Computed values

compound; system; functional; remark; result
V_O near the interface of nitrided SiO₂ on Si(001); 0.9 Å into Si from interface 1, 2-fold Si-coordinated site; HISS; "one site in one model; the same calculation in HSE06 missed its lab check"; effective correlation energy U (charge -1) -1.40 eV
N at the O site near the SiO₂-on-Al₀.₂₅Ga₀.₇₅N polar-face interfaces; 1.1 Å into the a-SiO₂ layer from interface 1 with the (0001) metal face of Al₀.₂₅Ga₀.₇₅N, bonded to 1 Al and 1 Si; DFT (r2SCAN); "one site in one model; the same calculation in HSE06 missed its lab check"; "effective correlation energy U (charge +1) 0.81 eV; effective correlation energy U (charge 0) 1.24 eV"
Ge_Si point defect near the interface of SiO₂ on Si₃N₄; a-SiO₂ side, 0.9 Å from interface 2, local coordination 1 N + 3 O; hybrid DFT (HSE06); "one site in one model; this method missed its lab check"; effective correlation energy U (charge -1) -0.25 eV
silicon on the carbon site near the interface of nitrided SiO₂ on 4H-SiC(112̄0); 5.3 Å inside the 4H-SiC as measured from interface 2, site with 4 bonds to Si; hybrid DFT (HSE06); "one site in one model; this method missed its lab check"; effective correlation energy U (charge +1) 0.47 eV
Ga vacancy near the GaN(11̄00)/SiO₂ interface; 6.2 Å into the GaN from interface 2, site bonded to 4 N; DFT (r2SCAN); "one site in one model; a broken-symmetry spin state; the same calculation in HSE06 missed its lab check"; effective correlation energy U (charge 0) 0.91 eV
O interstitial close to the Ge(001)/GeO₂ interface; interface 1, 1.2 Å deep in Ge, 2 bonded Ge neighbours when charged 0, 2 when charged -2; TASK; "one site in one model; its rebonding leaves an atom further out short of a bond; not converged with the cell's size; its depth differs with its charge; the same calculation in HSE06 missed its lab check"; effective correlation energy U (charge -1) -1.30 eV
interstitial oxygen near the interface between amorphous HfO₂ and the underlying amorphous InGa₃Zn₂O₈; a-InGa₃Zn₂O₈, 0.2 Å from interface 1, neighbours 1 Hf + 1 O + 1 Zn at q = 0, 1 Hf + 1 In + 1 Zn at q = -2; hybrid DFT (HSE06); "one site in one model; includes a wider rearrangement of the stack; the defect moves or rebonds away from this site; not converged with the cell's size; its depth differs with its charge; this method missed its lab check"; effective correlation energy U (charge -1) -0.44 eV
O interstitial close to the Si(001)/HfO₂ interface; 0.6 Å into the Si from interface 2, lower (001) face of Si against HfO₂, bonded to 2 Si at charge +2 and to 2 Si at charge 0; TASK; "one site in one model; the same calculation in HSE06 missed its lab check"; effective correlation energy U (charge +1) -1.54 eV
interstitial H near the interface of amorphous HfO2 on amorphous SiO2; 4.0 Å into the amorphous HfO2 from interface 1, bonded to 1 O at charge +2, bonded to 3 Hf at charge -1; HISS; "one site in one model; the H stays a proton, with its electrons on the stack's own atoms; not converged with the cell's size; the same calculation in HSE06 missed its lab check"; effective correlation energy U (charge +1) 5.75 eV
oxygen vacancy (V_O) close to the interface of ZnO(112̄0) with amorphous Al₂O₃; 5.3 Å from interface 1 in a-Al₂O₃, coordinated by 3 Al; TASK; "one site in one model; includes a wider rearrangement of the stack; not converged with the cell's size; a lower structure may be missing; the same calculation in HSE06 missed its lab check"; effective correlation energy U (charge +1) -1.90 eV
H interstitial near the interface between Al₂O₃ and As-terminated GaAs(001); 7.3 Å into the GaAs from interface 2, the lower As-terminated (001) face of GaAs against Al2O3, bonded to 1 As + 1 Ga at charge +1, bonded to 1 Ga at charge -1; TASK; "one site in one model; its depth differs with its charge; the same calculation in HSE06 missed its lab check"; effective correlation energy U (charge 0) -0.56 eV
interstitial H near the interface of Al2O3 on In-terminated InP(001); 0.3 Å into the InP from interface 2, the lower cation-terminated (001) face of InP against Al2O3, bonded to 1 O at charge +1, bonded to 1 O at charge -1; hybrid DFT (HSE06); "one site in one model; includes a wider rearrangement of the stack; the H stays a proton, with its electrons on the stack's own atoms; not converged with the cell's size; this method missed its lab check"; effective correlation energy U (charge 0) 0.12 eV